crystal & space group & method & computed band gap [eV] \\
\hline
YZrNi4Al2 & P-6m2 & SG4 & 0.00 \\